HSE06 gives the Sr-Ca-Hg compound Sr3CaHg8 [Cm] (remark: doubtful: the reference from which the result counts may be unsound) an energy of mixing from CaHg2 and SrHg2 in the Imma structure of 6.694 meV/atom.